First-principles data

formula & space group & case & functional & workfunction [eV] \\
\hline
intermetallic BaAg$_{2}$Zn$_{3}$ & No. 63 & (1 1 1)-oriented surface & r²SCAN & 2.8 \\
Ba2Pt3Ge5 & Ibam & (010) surface & r²SCAN & 3.5 \\